With PBE, we obtain for cubic Sr3In (#225) a min. optical phonon freq. at Γ (imag. as negative) of 52.55 cm⁻¹. Calculations on rock-salt zirconium nitride ((110) biaxial strain, ε = +4.5%) with PBEsol yield a min. optical phonon freq. at Γ (imag. as negative) of 379.6 cm⁻¹. With MACE-MPA-0 (machine-learned potential), we obtain for trigonal Pb2CGe (#156) a min. optical phonon freq. at Γ (imag. as negative) of 27.67 cm⁻¹. Calculations on trigonal Al3NPAs (#156) with MACE-MPA-0 (machine-learned potential) yield a min. optical phonon freq. at Γ (imag. as negative) of 83.42 cm⁻¹. With PET-MAD-S 1.6 (machine-learned potential), we obtain for cubic V4N (#221) a min. optical phonon freq. at Γ (imag. as negative) of 176.7 cm⁻¹. Calculations on orthorhombic ScAlPAs (#31) (lattice parameters set to InAlPAs values) with PBEsol yield a min. optical phonon freq. at Γ (imag. as negative) of 53.84 cm⁻¹. Calculations on Y4As2S3 (P-6m2) with PBEsol yield a min. optical phonon freq. at Γ (imag. as negative) of 35.53 cm⁻¹. Calculations on hexagonal Sc2BiAlO6 (#187) with PBEsol yield a min. optical phonon freq. at Γ (imag. as negative) of -245.8 cm⁻¹. Calculations on orthorhombic TiW (#65) (+1.5% uniaxial deformation along [010]) with PET-MAD-S 1.6 (machine-learned potential) yield a min. optical phonon freq. at Γ (imag. as negative) of 145.9 cm⁻¹. With MACE-MPA-0 (machine-learned potential), we obtain for orthorhombic SnSrTi2O6 (#38) a min. optical phonon freq. at Γ (imag. as negative) of -59.59 cm⁻¹. Calculations on tetragonal gallium vanadate (#113) with SevenNet-0 (machine-learned potential) yield a min. optical phonon freq. at Γ (imag. as negative) of -105.8 cm⁻¹. Calculations on tetragonal Pb2InSbO6 (#123) with MACE-MPA-0 (machine-learned potential) yield a min. optical phonon freq. at Γ (imag. as negative) of -124.8 cm⁻¹. With PBE, we obtain for monoclinic CdHg5S6 (#6) a min. optical phonon freq. at Γ (imag. as negative) of 23.55 cm⁻¹. Calculations on orthorhombic TaTi7Si8 (#47) with PET-OMAD-S (machine-learned potential) yield a min. optical phonon freq. at Γ (imag. as negative) of -29.95 cm⁻¹. With PBE, we obtain for trigonal tellurium ((0001) biaxial strain, ε = +2%) a min. optical phonon freq. at Γ (imag. as negative) of 81.05 cm⁻¹. Calculations on CdZnSe2 (R3m) (+1% biaxial strain in the (0001) plane) with PBEsol yield a min. optical phonon freq. at Γ (imag. as negative) of 41.45 cm⁻¹. With BLYP, we obtain for merenskyite (palladium ditelluride) a min. optical phonon freq. at Γ (imag. as negative) of 72.92 cm⁻¹. With MACE-MPA-0 (machine-learned potential), we obtain for rhombohedral Ga3Al4P4As3 (#160) a min. optical phonon freq. at Γ (imag. as negative) of 41.30 cm⁻¹. Calculations on rhombohedral InGaS2 (#160) with PBE+D3(BJ) yield a min. optical phonon freq. at Γ (imag. as negative) of 56.50 cm⁻¹. With LDA, we obtain for tetragonal CoAl3 (#123) ((001) biaxial strain, ε = +2.4%) a min. optical phonon freq. at Γ (imag. as negative) of 105.1 cm⁻¹. With PBE, we obtain for L10 iron palladium a min. optical phonon freq. at Γ (imag. as negative) of 163.4 cm⁻¹. Calculations on monoclinic Hg4SSe3 (#6) with PBEsol yield a min. optical phonon freq. at Γ (imag. as negative) of 17.33 cm⁻¹. Calculations on orthorhombic PtRu3Ge2Si2 (#38) with MACE-MPA-0 (machine-learned potential) yield a min. optical phonon freq. at Γ (imag. as negative) of 64.14 cm⁻¹. Calculations on orthorhombic PbTiTe3 (#38) with LDA yield a min. optical phonon freq. at Γ (imag. as negative) of 34.13 cm⁻¹.